Compound & System & Method & Remark & Reacting Si-C distance at the transition state [Å] & Reacting Ru-O distance at the transition state [Å] & Reacting Si-O distance at the transition state [Å] & d(Ru–C)_TS, shortest of 5 reacting pairs [Å] & Maximum reacting Ru-C separation at the transition state among 5 [Å] \\
\hline
OH-terminated amorphous TiO2 (4.1 OH nm⁻²) & reaction O-[C4H12NSi]* + Ru(EtCp)2 → O-Ru(EtCp)* + [C4H12NSi]EtCp* (Ru(EtCp)2 = bis(ethylcyclopentadienyl)ruthenium) at a full inhibitor layer of bis(dimethylamino)dimethylsilane (bound by SiMe2(NMe2)2 + H* → SiC4H12N* + C2H7N; 2.0 per nm²), 1.46 nm² periodic slab model & r²SCAN+rVV10 & one patch of a glass that a learned potential made & 1.96 & 2.18 & 2.17 & 2.13 & 2.73 \\